DFT results

At the r2SCAN+rVV10 level, glassy silicon zirconium oxynitride (Si0.88Zr0.12O0.24N1.173) (remark: a learned potential made the glass) shows a density of 3.32 g/cm³.

At the r2SCAN+rVV10 level, amorphous In42Zn33Sn25 oxide (remark: a learned potential made the glass) shows a density of 6.52 g/cm³.

According to r2SCAN+rVV10, glassy Si0.54P0.29Ba0.17Ox (remark: a learned potential made the glass) has a density of 2.97 g/cm³.

According to r2SCAN+rVV10, glassy Si0.4Al0.31Hf0.29Ox (remark: a learned potential made the glass) has a density of 4.59 g/cm³.

According to a learned potential, glassy Si0.56Al0.32Sr0.12Ox has a density of 2.665 g/cm³, a number density of 69.973 atoms/nm³ and a mean coordination of the cations of 4.409.

At the r2SCAN+rVV10 level, amorphous Bi69Al21Si10 oxide (remark: a learned potential made the glass) shows a density of 7.31 g/cm³.

At the r2SCAN+rVV10 level, glassy Te0.5Si0.27Ge0.18Se0.05 (remark: a learned potential made the glass) shows a density of 4.499 g/cm³, a Young's modulus of 22.573 GPa, a mean coordination of 2.907, a mean bond length of 2.545 Å and a formation energy of 0.016 eV/atom.

According to r2SCAN+rVV10, glassy Ta0.59Ti0.31Hf0.1Ox (remark: a learned potential made the glass) has a density of 6.831 g/cm³, a Young's modulus of 102.435 GPa, a mean coordination of the cations of 5.661, a mean bond length of 1.968 Å and a formation energy of -3.159 eV/atom.

At the r2SCAN level, melt-quenched amorphous Zr0.56P0.25Ir0.14Si0.05 (remark: a learned potential made the glass) shows a density of 7.64 g/cm³.

At the r2SCAN+rVV10 level, glassy Al0.56Ti0.38Si0.06Ox (remark: a learned potential made the glass) shows a density of 3.485 g/cm³, a Young's modulus of 143.537 GPa, a mean coordination of the cations of 5.000, a mean bond length of 1.858 Å and a formation energy of -3.230 eV/atom.

According to a learned potential, glassy S0.48As0.39Ge0.13 has a density of 3.236 g/cm³, a number density of 36.059 atoms/nm³ and a mean coordination of 2.657.

At the r2SCAN level, amorphous Fe76Co13Ta11 (remark: a learned potential made the glass; some cells are partly ordered) shows a density of 9.28 g/cm³.

At the r2SCAN+rVV10 level, glassy Se0.56Te0.21As0.17Ge0.06 (remark: a learned potential made the glass) shows a density of 4.713 g/cm³, a Young's modulus of 16.674 GPa, a mean coordination of 2.327, a mean bond length of 2.483 Å and a formation energy of -0.014 eV/atom.

According to r2SCAN+rVV10, glassy Se0.78Ge0.22 (remark: a learned potential made the glass) has a density of 4.19 g/cm³.

According to r2SCAN+rVV10, glassy Hf0.54Al0.19Si0.19Sr0.08Ox (remark: a learned potential made the glass) has a density of 6.715 g/cm³, a Young's modulus of 126.484 GPa, a mean coordination of the cations of 5.578, a mean bond length of 2.043 Å and a formation energy of -3.471 eV/atom.

At the r2SCAN+rVV10 level, glassy Ta0.55Al0.25La0.13Si0.07Ox (remark: a learned potential made the glass) shows a density of 6.42 g/cm³.